Computed values

Task: estimate the B3LYP-D4/C-PCM with no outer waters result for aqueous [Hf(C3H4O3)(OH)4]²⁻ (distorted octahedral, singlet, ligand bound by 1 alcohol O and 1 carboxyl O; ligand, in any protonation state: L-lactate).
Answer: bond length from Hf to the ligand's alcohol O 2.079 Å, bond length from Hf to the ligand's carboxyl O 2.261 Å, shortest bond length from Hf to hydroxide 2.074 Å and longest bond length from Hf to hydroxide 2.098 Å